First-principles data

formula & space group & case & functional & remark & result & lab value \\
\hline
monoclinic ordered Mg$_{0.4}$Zn$_{0.6}$O & Cm, monoclinic & +2.4% biaxial strain parallel to (001) & DFT-r2SCAN & - & longest distance from O to its first shell of neighbours 1.996 Å; strain normal to the (001) plane -3.310 % & - \\
vacancy-ordered double perovskite Rb$_2$SnCl$_6$ & - & [110] axis strained uniaxially by +3% & WC & - & mean electron mass 0.50 electron masses & - \\
trigonal Al2 C4 Ta5 Ti1 & P3m1, trigonal & [11$\bar{2}$0] axis strained uniaxially by -2.4% & PET-MAD-S 1.6 (machine-learned potential) & - & energy relative to the unstrained cell 5.920 meV/atom; uniaxial stress, positive in tension -6.081 GPa & - \\
InScO3 & P63/mmc & - & MACE-MPA-0 (machine-learned potential) & - & volume 13 Å³ per atom & - \\
monoclinic In1 N6 Sc5 & C2/m, monoclinic & - & DFT-PBE & - & volume 12 Å³ per atom & - \\
monoclinic Ag3 Cu1 In2 Sn2 & Pm, monoclinic & (100) in-plane biaxial strain of +2.4%, no out-of-plane cell relaxation & DFT-PBE & - & mean distance to the nearest neighbour 2.827 Å; shortest distance from Sn to its first shell of neighbours 2.786 Å; longest distance from Sn to its first shell of neighbours 3.770 Å & - \\
NaYF4 & R-3m & - & PET-MAD-S 1.6 (machine-learned potential) & - & lowest optical phonon at the zone centre (negative if imaginary) 113.4 cm⁻¹ & - \\
tetragonal Br1 Gd1 O1 & P4/nmm, tetragonal & -1% biaxial strain parallel to (001) & DFT (LDA) & - & net moment 2.3 μB per atom & - \\
monoclinic Ba4 In1 Nb1 O8 & C2/m, monoclinic & - & DFT-r2SCAN & - & lattice constant a 14.07 Å; lattice constant b 4.143 Å; lattice constant c 8.360 Å; density 6.321 g/cm³; mean distance to the nearest neighbour 2.223 Å; β of the conventional cell 107.4 ° & - \\
tetragonal Ca1 O6 Sn2 Sr1 & P4/mmm, tetragonal & - & DFT-PBE & - & energy of formation -2.1 eV per atom & - \\
cubic Br1 K1 & Fm$\bar{3}$m, cubic & with the lattice vectors of KI & SevenNet-0 (machine-learned potential) & - & shear modulus (Hill average) 2.06 GPa; Young's modulus (Hill average) 5.32 GPa; elastic constant C11 6.29 GPa; elastic constant C12 3.22 GPa; elastic constant C44 2.51 GPa; Poisson's ratio (Hill average) 0.291 & unstrained Br1 K1 (Fm-3m): Poisson's ratio 0.28 (polycrystal, 298 K); unstrained Br1 K1 (NaCl structure, Fm-3m): C44 5.1 GPa (298 K, adiabatic); unstrained Br1 K1 (NaCl type, Fm-3m): C11 34.68 GPa (single crystal, 298 K, adiabatic), C12 5.8 GPa (single crystal, 298 K, adiabatic); unstrained Br1 K1 (cubic, Fm-3m): Young's modulus 26.9 GPa (single crystal); unstrained Br1 K1 (rocksalt, Fm-3m): shear modulus 7.2 GPa \\
tetragonal Ag1 Bi2 O7 Sc1 & I$\bar{4}$m2, tetragonal & under 2.5 GPa pressure & PW91 & - & volume 16 Å³ per atom & - \\
LiBr & F-43m & - & PBE0@PBE & - & computed band gap 6.9 eV & LiBr (NaCl structure, Fm-3m): band gap 7.6 eV \\
CaMoO3 & Cmcm & -3% biaxial strain in the (001) plane & PET-OMat-S (machine-learned potential) & doubtful: it relaxed to a cell whose proportions differ from the given one's by over 8% & energy relative to the unstrained cell 19.77 meV/atom; mean in-plane stress, positive in tension -9.315 GPa & - \\
monoclinic ordered Sn$_{0.25}$Ge$_{0.75}$O$_2$ & C2/m, monoclinic & - & rev-vdW-DF2 & - & hole mass (harmonic mean over directions) 1.440 m_e & - \\
rhombohedral ordered Cd$_{0.5}$Zn$_{0.5}$O & R3m, rhombohedral & -0.5% biaxial strain parallel to (11$\bar{2}$0) & PBE+D4 & without LO-TO splitting & top optical phonon 535 cm⁻¹ & - \\
In5N2As3 & R3m & - & DFT-PBEsol & - & density of states within about 0.2 eV of the Fermi level 0.151 states/eV per atom & - \\
hexagonal C4 Hf1 Nb2 Ta1 & P$\bar{6}$m2, hexagonal & [0001] axis strained uniaxially by -0.75% & DFT-PBE & - & volume 14 Å³ per atom & - \\
orthorhombic Ge1 S2 Sc2 Te2 & Imm2, orthorhombic & - & DFT-PBE & doubtful: the gap is so narrow that the bands may be inverted & hole mass (harmonic mean over directions) 0.315 m_e & - \\
orthorhombic P1 Ru2 & Pnma, orthorhombic & (001) in-plane biaxial strain of +1%, no out-of-plane cell relaxation & SevenNet-l3i5 (machine-learned potential) & - & energy relative to the unstrained cell 3.652 meV/atom; mean in-plane stress, positive in tension 4.232 GPa & - \\
monoclinic ordered Zr$_{0.5}$Ti$_{0.5}$O$_2$ & Pc, monoclinic & [100] axis strained uniaxially by -0.75% & PET-MAD-S 1.6+D3(BJ) (machine-learned potential) & - & volume 11 Å³ per atom & - \\
orthorhombic Al3 As2 P1 & Imm2, orthorhombic & - & DFT-PBEsol & - & volume 22 Å³ per atom & - \\
cubic perovskite CaNbO3 & Pm-3m & - & DFT-PBEsol & - & lowest optical phonon at the zone centre (negative if imaginary) -87.48 cm⁻¹ & - \\
tetragonal YOCl & P4/nmm, tetragonal & -1.5% biaxial strain parallel to (001) & rev-vdW-DF2 & - & mean electron mass 0.55 electron masses & - \\
Rb3PBr6 & Fm-3m & - & DFT-PBE & - & density 3.213 g/cm³; mean distance to the nearest neighbour 2.962 Å; lattice constant a 11.66 Å; mean distance from the Rb site to its first shell of neighbours 3.957 Å & - \\
monoclinic Al1 Ga1 In2 O6 & Cm, monoclinic & uniaxial strain ∥ [010]: +1.6%, transverse dimensions constant & HSE06@PBE & - & computed band gap 3.1 eV & - \\
B20 RuSi & - & - & DFT-r2SCAN & - & lowest optical phonon at the zone centre (negative if imaginary) 165.8 cm⁻¹ & - \\
orthorhombic Ta1 W5 & Cmmm, orthorhombic & - & SevenNet-l3i5 (machine-learned potential) & - & lowest optical phonon at the zone centre (negative if imaginary) 86.93 cm⁻¹ & - \\
orthorhombic Fe2 Ni3 Pt3 & Pmmm, orthorhombic & - & MACE-MPA-0 (machine-learned potential) & - & energy of formation -0.2 eV per atom & - \\
trigonal S & P3$_1$21, trigonal & - & LAK & doubtful: it relaxed to a cell whose proportions differ from the given one's by over 8% & computed smallest direct gap 2.827 eV & - \\
trigonal ordered Mg$_{0.125}$Cd$_{0.875}$O & P3m1, trigonal & - & DFT-r2SCAN & - & computed smallest direct gap 0.258 eV & - \\
hexagonal Hf1 Mo1 N2 & P$\bar{6}$m2, hexagonal & - & DFT-PBE & - & density of states within about 0.2 eV of the Fermi level 0.440 states/eV per atom; mean Fermi velocity 4.771 10⁵ m/s & - \\